DFT results

compound & symmetry & case & theory & remark & spin polarization ratio near the Fermi energy [%] & highest spin moment of any atom [Bohr magnetons] \\
\hline
cubic SrCaScReO6 & F-43m & superlattice, 1/1 stacking & WC & doubtful & 14.07 & 0.326 \\